Simulation summary

According to DFT-LDA, the Zr-In-Ga compound Zr3In2Ga (No. 123) has an E_form of -0.5 eV atom⁻¹. At the DFT (PBEsol) level, Al2SSe2 (Cm) shows a theoretical VBM–CBM gap of 1.2 eV. At the HSE06 hybrid DFT level, the Sr-Zr-Pt-Zn compound SrZrPt2Zn2 (No. 164) shows a density of states within about 0.2 eV of the Fermi energy of 0.632 states/eV per atom. According to N12-SX, SrCaAuAs (F-43m) has a lowest optical-branch frequency at the BZ center (negative for an imaginary mode) of 68.00 cm-1.